Calculated properties

formula & system & method & remark & quadrupole coupling C_Q of ¹⁷O [MHz] & field-gradient asymmetry η \\
\hline
low-density a-InGaZnO$_4$ (ρ = 4.75 g/cm³) & O atom (bonded to 2 In and 1 Ga; 3.46 Å from the defect) at interstitial H (charge +1; as a hydroxyl; nearest metals In at 2.6 Å, In at 2.6 Å, In at 3.0 Å, Ga at 3.0 Å and Zn at 3.3 Å) & r2SCAN & such values missed their lab check; a learned potential made the glass & 5.80 & 0.11 \\